Relaxed structures from a DFT study of Se on P's site at the In core of the 90° Shockley partial in InP (F-43m)

They can include metastable forms and reference structures, such as a clean host or a free molecule. Learned potentials proposed many of the starting structures, and made any amorphous part.

The defect in the dipole's cell (In288P287Se, charge +2, net moment 1 μB), relaxed in r2SCAN:
576
Lattice="20.4103 -20.5032 0.021 22.9027 20.5032 -0.0398 0 0 16.707" pbc="T T T"
In 23.598 -16.63 0.018
P 11.42 -10.675 0.021
P 21.138 -7.259 0.003
P 28.304 -7.261 0.002
In 8.959 -6.41 0.021
In 23.548 -6.396 0.001
In 30.704 -6.427 0.023
P 30.784 -3.863 0.009
P 37.695 -3.93 -0.002
P 8.876 -3.84 0.04
P 16.486 -3.843 -0.002
P 23.696 -3.837 -0.003
In 3.963 -2.995 0.006
In 18.934 -2.985 0.001
P 19.341 -0.448 0.008
In 1.087 0.432 0.001
P 36.879 2.935 -0.009
P 22.066 2.989 -0.007
In 17.383 3.904 -0.005
In 24.486 3.863 -0.011
P 17.44 6.444 0.005
P 24.597 6.419 -0.005
P 31.884 6.356 0.038
In 34.307 7.243 -0.009
In 19.834 7.283 -0.004
In 27.018 7.259 0
P 12.65 9.799 -0.015
P 19.841 9.833 0.003
P 27.052 9.823 -0.007
In 15.046 10.632 0.032
In 22.237 10.691 -0.01
In 29.472 10.669 0.006
P 22.183 13.25 -0.017
P 29.442 13.238 -0.016
In 17.393 14.026 -0.004
In 24.585 14.097 -0.022
In 19.639 17.492 -0.033
P 3.529 -0.45 0.062
In 8.27 0.463 0.124
In 31.866 3.777 0.112
P 15.007 13.178 0.088
In 14.569 0.597 0.193
In 33.187 -3.087 0.289
P 33.936 -0.615 0.901
In 12.057 0.628 1.412
P 36.009 -0.63 1.74
P 12.752 -3.714 1.948
In 12.677 -6.305 2.038
P 30.051 -0.498 2.006
In 25.385 0.446 1.992
In 40.846 0.449 2.037
P 11.43 3.055 1.994
In 6.759 3.9 2.025
In 13.796 3.963 2.039
In 9.07 7.294 2.03
In 23.225 17.506 2.047
P 22.846 20.054 2.048
P 17.625 -17.506 2.087
In 20.029 -16.642 2.093
P 19.912 -14.091 2.091
P 27.092 -14.064 2.07
In 15.028 -13.268 2.097
In 22.312 -13.228 2.092
P 15.037 -10.688 2.093
P 22.286 -10.676 2.088
P 29.451 -10.674 2.078
In 31.862 -9.892 2.088
In 10.218 -9.784 2.116
In 17.464 -9.825 2.094
In 24.686 -9.818 2.087
P 31.846 -7.357 2.093
P 17.519 -7.258 2.1
P 24.723 -7.265 2.086
P 10.24 -7.193 2.107
In 19.947 -6.404 2.093
In 27.122 -6.418 2.086
P 27.228 -3.862 2.077
P 5.216 -3.831 2.104
P 20.1 -3.844 2.099
In 36.515 -3.143 2.101
In 7.635 -2.962 2.149
In 22.526 -2.967 2.082
In 29.624 -3.038 2.094
In 15.287 -2.94 2.065
P 15.861 -0.441 2.146
P 22.941 -0.427 2.061
In 18.252 0.43 2.125
In 4.755 0.453 2.123
P 4.397 2.99 2.069
P 18.497 2.983 2.087
P 25.706 2.992 2.064
In 35.543 3.717 2.078
In 28.162 3.821 2.072
In 20.896 3.853 2.086
P 35.508 6.314 2.067
P 21.001 6.409 2.087
P 28.242 6.389 2.081
P 13.843 6.488 2.08
In 30.675 7.23 2.131
In 16.252 7.271 2.093
In 23.403 7.276 2.085
P 16.247 9.813 2.116
P 23.434 9.836 2.082
P 30.706 9.814 2.095
In 18.639 10.664 2.093
In 25.844 10.688 2.081
P 18.587 13.216 2.094
P 25.809 13.252 2.07
In 20.972 14.084 2.075
In 28.223 14.104 2.075
P 20.841 16.641 2.055
In 34.227 -6.537 2.223
P 7.215 -0.413 2.239
P 33.034 2.882 2.25
P 34.167 -4 2.411
In 32.353 0.414 2.651
P 12.181 -0.393 3.851
In 28.829 0.427 4.038
In 37.083 0.426 3.989
In 11.614 -2.899 4.098
P 26.443 -0.438 4.13
P 39.567 -0.438 4.054
P 14.907 2.985 4.121
P 36.85 2.969 4.147
P 7.916 3.122 4.144
In 39.287 3.84 4.128
In 10.308 3.965 4.093
P 10.264 6.493 4.121
P 24.44 16.645 4.14
In 19.639 17.525 4.131
P 21.232 -17.516 4.177
In 23.622 -16.644 4.181
P 16.276 -14.104 4.178
P 23.507 -14.097 4.177
In 18.693 -13.244 4.177
In 25.899 -13.242 4.17
P 11.424 -10.688 4.196
P 18.678 -10.686 4.177
P 25.857 -10.696 4.173
In 28.252 -9.864 4.17
In 13.835 -9.775 4.172
In 21.089 -9.826 4.176
P 21.142 -7.269 4.176
P 28.25 -7.326 4.175
P 13.865 -7.186 4.154
In 30.663 -6.589 4.188
In 16.317 -6.371 4.185
In 23.547 -6.401 4.172
In 9.026 -6.278 4.194
P 30.642 -4.068 4.167
P 37.706 -3.903 4.203
P 16.434 -3.806 4.194
P 23.688 -3.846 4.168
P 9.057 -3.664 4.195
In 3.936 -3.002 4.184
In 18.905 -2.968 4.181
In 26.093 -2.984 4.162
P 3.55 -0.453 4.168
P 19.349 -0.435 4.239
In 1.136 0.439 4.151
In 14.646 0.426 4.202
In 21.786 0.437 4.178
P 29.356 2.946 4.183
P 22.082 2.987 4.167
In 17.311 3.836 4.166
In 24.502 3.855 4.155
P 31.879 6.347 4.242
P 17.404 6.392 4.182
P 24.613 6.417 4.165
In 19.803 7.25 4.174
In 34.31 7.227 4.163
In 12.664 7.304 4.169
In 27.032 7.273 4.166
P 12.644 9.837 4.175
P 19.827 9.805 4.177
P 27.077 9.844 4.164
In 15.055 10.62 4.212
In 22.223 10.674 4.171
In 29.498 10.715 4.174
P 22.175 13.233 4.162
P 29.504 13.301 4.157
In 17.396 14.045 4.188
In 24.575 14.086 4.157
In 8.27 0.618 4.343
In 31.849 3.768 4.332
P 15.028 13.157 4.265
In 32.928 -3.124 4.49
P 32.253 -0.635 5.128
In 10.974 0.628 5.816
P 30.174 -0.631 5.949
P 36.124 -0.503 6.134
In 40.819 0.435 6.143
In 29.585 -3.125 6.24
In 25.356 0.46 6.247
P 4.395 2.991 6.246
P 11.428 3.089 6.195
In 13.849 3.881 6.236
In 28.128 3.852 6.244
P 13.835 6.428 6.244
In 9.071 7.291 6.223
P 25.804 13.24 6.242
In 20.972 14.092 6.247
In 28.217 14.093 6.24
P 20.836 16.652 6.223
In 23.221 17.52 6.224
P 22.855 20.071 6.187
P 17.602 -17.516 6.258
In 20.016 -16.656 6.262
P 19.902 -14.101 6.267
P 27.09 -14.06 6.268
In 15.071 -13.224 6.267
In 22.306 -13.241 6.266
P 15.054 -10.657 6.256
P 22.278 -10.687 6.266
P 29.453 -10.672 6.26
In 31.857 -9.869 6.29
In 10.218 -9.783 6.281
In 17.48 -9.815 6.264
In 24.676 -9.824 6.258
P 17.533 -7.256 6.258
P 24.708 -7.273 6.263
P 31.846 -7.332 6.3
P 10.234 -7.192 6.279
In 19.957 -6.403 6.262
In 27.11 -6.446 6.265
In 12.673 -6.312 6.263
P 27.191 -3.894 6.263
P 5.208 -3.848 6.261
P 20.108 -3.848 6.257
P 12.74 -3.718 6.263
In 7.628 -2.971 6.263
In 22.533 -2.976 6.259
In 36.509 -3.05 6.275
In 15.252 -2.916 6.3
P 7.059 -0.452 6.314
P 22.947 -0.438 6.262
In 4.657 0.444 6.266
In 18.103 0.436 6.304
P 18.477 2.978 6.257
P 25.687 3.003 6.254
In 20.888 3.841 6.25
In 35.638 3.841 6.277
In 6.761 3.903 6.267
P 20.998 6.401 6.259
P 28.231 6.412 6.262
P 35.558 6.401 6.253
In 16.236 7.254 6.274
In 23.403 7.265 6.252
In 30.662 7.257 6.306
P 16.242 9.8 6.299
P 23.433 9.826 6.255
P 30.701 9.833 6.269
In 18.637 10.649 6.266
In 25.844 10.676 6.252
P 18.595 13.2 6.266
In 34.239 -6.527 6.369
P 15.624 -0.372 6.405
P 33.219 2.938 6.431
P 34.192 -3.984 6.486
In 33.844 0.463 6.822
P 10.541 -0.465 8.09
In 29.127 0.435 8.192
In 37.361 0.403 8.166
P 21.223 -17.52 8.348
In 23.61 -16.646 8.349
In 25.892 -13.191 8.341
P 25.875 -10.647 8.346
In 28.278 -9.811 8.345
P 13.896 -7.231 8.327
In 16.338 -6.398 8.349
P 16.486 -3.842 8.342
In 26.103 -2.958 8.344
In 11.286 -2.945 8.266
P 39.75 -0.455 8.274
P 19.348 -0.448 8.34
P 26.64 -0.431 8.261
In 1.125 0.433 8.334
In 21.759 0.442 8.328
P 36.879 2.935 8.344
P 7.934 2.997 8.331
P 22.068 2.989 8.343
P 29.39 2.976 8.311
P 15.005 3.109 8.345
In 10.289 3.929 8.31
In 24.487 3.864 8.34
In 39.29 3.854 8.321
P 24.597 6.419 8.347
P 10.256 6.463 8.307
In 34.307 7.243 8.345
In 12.662 7.265 8.334
P 12.65 9.801 8.342
P 27.052 9.823 8.347
In 22.238 10.693 8.344
P 29.441 13.239 8.337
P 22.185 13.252 8.337
In 17.394 14.027 8.349
In 24.588 14.101 8.33
P 24.459 16.661 8.31
In 19.64 17.492 8.32
P 16.28 -14.091 8.359
P 23.512 -14.092 8.35
In 18.698 -13.235 8.358
P 11.42 -10.675 8.374
P 18.676 -10.675 8.357
In 13.844 -9.805 8.351
In 21.089 -9.817 8.354
P 21.139 -7.259 8.356
P 28.305 -7.26 8.355
In 8.952 -6.392 8.369
In 23.549 -6.397 8.354
In 30.705 -6.426 8.377
P 30.784 -3.862 8.363
P 37.696 -3.929 8.352
P 8.861 -3.83 8.371
P 23.696 -3.837 8.351
In 3.963 -2.985 8.353
In 18.934 -2.984 8.35
P 3.569 -0.438 8.388
In 8.173 0.439 8.417
In 17.385 3.907 8.354
P 17.442 6.447 8.36
P 31.883 6.356 8.391
In 19.836 7.285 8.35
In 27.018 7.26 8.353
P 19.843 9.835 8.357
In 15.046 10.633 8.387
In 29.471 10.672 8.359
P 15.008 13.179 8.442
In 31.866 3.777 8.466
In 33.187 -3.086 8.643
In 14.557 0.599 8.554
P 33.936 -0.615 9.256
In 12.07 0.607 9.824
P 36.01 -0.629 10.093
P 12.764 -3.727 10.287
In 25.384 0.446 10.344
P 17.626 -17.506 10.437
In 20.031 -16.643 10.438
P 19.913 -14.091 10.442
P 27.082 -14.042 10.417
In 15.029 -13.268 10.449
In 22.314 -13.229 10.436
P 15.038 -10.687 10.445
P 22.286 -10.677 10.439
P 29.45 -10.666 10.432
In 31.862 -9.89 10.444
In 17.465 -9.824 10.447
In 24.686 -9.817 10.44
P 31.847 -7.355 10.447
P 24.722 -7.264 10.44
In 19.946 -6.402 10.446
In 27.121 -6.417 10.438
In 12.681 -6.311 10.386
P 27.227 -3.86 10.43
In 22.526 -2.967 10.434
In 29.624 -3.037 10.448
In 15.295 -2.932 10.412
P 30.05 -0.497 10.36
P 22.94 -0.426 10.41
In 40.853 0.45 10.382
P 4.386 2.994 10.418
P 11.427 3.042 10.377
P 18.508 2.985 10.44
P 25.706 2.993 10.416
In 35.544 3.717 10.432
In 28.162 3.822 10.426
In 6.74 3.926 10.381
In 20.903 3.856 10.438
In 13.792 3.954 10.407
P 35.509 6.314 10.421
P 21.005 6.412 10.44
P 28.242 6.39 10.435
P 13.843 6.482 10.439
In 9.063 7.303 10.386
In 16.251 7.27 10.449
In 23.406 7.279 10.438
P 23.436 9.838 10.435
P 30.706 9.815 10.448
In 18.639 10.664 10.447
In 25.846 10.69 10.434
P 18.588 13.216 10.447
P 25.811 13.255 10.423
In 20.972 14.085 10.428
In 28.225 14.109 10.426
P 20.842 16.642 10.409
In 23.227 17.508 10.398
P 22.856 20.057 10.377
In 10.217 -9.781 10.468
P 17.519 -7.256 10.452
P 10.24 -7.19 10.45
P 5.22 -3.827 10.452
P 20.099 -3.842 10.45
In 36.516 -3.142 10.455
In 7.637 -2.939 10.482
P 15.903 -0.442 10.473
In 18.281 0.43 10.463
In 4.767 0.458 10.469
In 30.676 7.231 10.484
P 16.247 9.813 10.47
In 34.228 -6.536 10.577
P 7.21 -0.397 10.603
P 33.034 2.883 10.603
P 34.168 -3.999 10.765
In 32.352 0.415 11.005
P 12.323 -0.421 12.21
In 37.087 0.427 12.341
In 11.669 -2.891 12.445
P 39.573 -0.437 12.402
In 28.827 0.427 12.393
P 21.221 -17.516 12.529
In 23.604 -16.631 12.516
P 16.277 -14.103 12.531
P 23.502 -14.087 12.528
In 18.695 -13.244 12.529
In 25.897 -13.238 12.525
P 11.424 -10.687 12.547
P 18.678 -10.685 12.53
P 25.855 -10.692 12.529
In 28.25 -9.859 12.523
In 13.837 -9.776 12.525
In 21.09 -9.826 12.528
P 21.141 -7.268 12.529
P 28.249 -7.322 12.529
P 13.866 -7.188 12.506
In 30.662 -6.588 12.541
In 16.317 -6.369 12.537
In 23.547 -6.401 12.526
In 9.036 -6.275 12.538
P 30.642 -4.066 12.52
P 16.436 -3.804 12.545
P 23.686 -3.845 12.522
P 9.084 -3.649 12.524
In 3.938 -3.004 12.525
In 18.906 -2.965 12.534
In 26.092 -2.984 12.516
P 3.532 -0.454 12.504
P 26.44 -0.437 12.485
In 1.115 0.438 12.491
In 14.725 0.409 12.55
In 21.792 0.438 12.531
P 29.355 2.946 12.537
P 14.926 2.976 12.474
P 22.086 2.988 12.52
P 36.852 2.969 12.5
P 7.873 3.113 12.477
In 17.319 3.838 12.518
In 39.289 3.84 12.48
In 24.505 3.856 12.509
In 10.266 3.965 12.465
P 17.41 6.393 12.535
P 24.615 6.419 12.518
P 10.257 6.496 12.472
In 34.31 7.228 12.516
In 12.659 7.3 12.525
In 19.807 7.252 12.527
In 27.035 7.275 12.519
P 12.643 9.834 12.529
P 19.829 9.807 12.531
P 27.079 9.846 12.517
In 22.224 10.676 12.524
In 29.501 10.718 12.527
P 22.175 13.234 12.516
P 29.51 13.306 12.508
In 17.396 14.045 12.541
In 24.575 14.087 12.507
P 24.441 16.647 12.494
In 19.64 17.526 12.484
P 37.707 -3.903 12.556
P 19.358 -0.433 12.591
In 8.455 0.617 12.615
P 31.879 6.348 12.596
In 15.054 10.619 12.566
P 15.029 13.157 12.619
In 31.849 3.768 12.686
In 32.928 -3.123 12.844
P 32.252 -0.634 13.482
In 10.877 0.6 14.012
P 30.173 -0.631 14.303
P 36.126 -0.502 14.486
In 40.814 0.435 14.496
P 11.428 3.047 14.525
P 22.851 20.072 14.541
P 17.6 -17.516 14.613
In 20.012 -16.654 14.618
P 19.901 -14.1 14.622
P 27.085 -14.064 14.625
In 15.072 -13.223 14.62
In 22.304 -13.239 14.62
P 15.054 -10.655 14.611
P 22.277 -10.685 14.621
P 29.45 -10.669 14.614
In 31.856 -9.869 14.642
In 10.219 -9.784 14.633
In 17.48 -9.814 14.617
In 24.676 -9.826 14.616
P 17.532 -7.254 14.612
P 24.708 -7.274 14.619
P 10.236 -7.191 14.63
In 19.956 -6.402 14.617
In 27.109 -6.445 14.62
In 12.678 -6.315 14.618
P 5.204 -3.853 14.611
P 27.191 -3.893 14.616
P 20.106 -3.846 14.613
P 12.751 -3.725 14.625
In 7.655 -3.116 14.609
In 29.584 -3.124 14.593
In 22.531 -2.975 14.613
In 36.508 -3.049 14.628
P 22.943 -0.436 14.623
In 4.464 0.506 14.637
In 25.353 0.46 14.603
P 4.37 3.037 14.605
P 18.484 2.979 14.61
P 25.687 3.004 14.609
In 20.893 3.843 14.604
In 35.639 3.841 14.63
In 6.759 3.898 14.591
In 13.829 3.864 14.573
In 28.127 3.852 14.599
P 13.835 6.416 14.593
P 21 6.402 14.613
P 28.231 6.412 14.616
P 35.559 6.401 14.606
In 16.233 7.25 14.624
In 9.065 7.295 14.571
In 23.404 7.266 14.605
P 23.434 9.827 14.609
P 30.702 9.833 14.623
In 18.636 10.648 14.619
In 25.845 10.675 14.605
P 18.594 13.199 14.619
P 25.801 13.24 14.595
In 20.971 14.091 14.601
In 28.215 14.08 14.591
P 20.835 16.652 14.577
In 23.219 17.52 14.577
P 31.846 -7.332 14.653
In 34.238 -6.527 14.722
In 15.262 -2.918 14.657
Se 6.955 -0.464 14.681
In 18.126 0.436 14.664
In 30.663 7.257 14.66
P 16.242 9.796 14.652
P 34.192 -3.984 14.84
P 15.659 -0.38 14.771
P 33.22 2.939 14.784
In 33.846 0.463 15.175
P 10.572 -0.461 16.353
In 29.127 0.435 16.546
In 37.361 0.403 16.52
In 11.296 -2.936 16.619
P 39.75 -0.455 16.631
P 26.639 -0.431 16.616
In 10.3 3.927 16.617
P 21.217 -17.518 16.709
P 16.28 -14.091 16.714
P 23.509 -14.081 16.712
In 18.697 -13.234 16.713
In 25.896 -13.2 16.702
P 18.675 -10.675 16.711
P 25.877 -10.654 16.704
In 13.844 -9.804 16.707
In 21.088 -9.818 16.709
In 28.278 -9.812 16.701
P 13.895 -7.229 16.687
In 16.339 -6.4 16.706
In 26.102 -2.958 16.698
In 21.754 0.442 16.692
P 7.938 2.992 16.663
P 29.39 2.976 16.665
P 15.001 3.107 16.688
In 39.289 3.854 16.676
P 10.255 6.46 16.651
In 12.662 7.263 16.677
P 24.457 16.658 16.663
